{"formula": "Cu", "sg": "Fm-3m", "case": "cleavage through a sheet of Se on Cu sites in the (100) plane, 3.92 Se per nm² or 1 per 4 primitive cells of the plane, neutral cell, cut between atomic planes 1.79 Å apart", "xc": "r²SCAN", "remark": "this method missed its lab check", "change in relaxed work of separation per Se atom (bulk-to-surface segregation energy, negative if embrittling) [eV]": -1.86, "relative change in relaxed cleavage energy compared with the pristine crystal [%]": -33.6}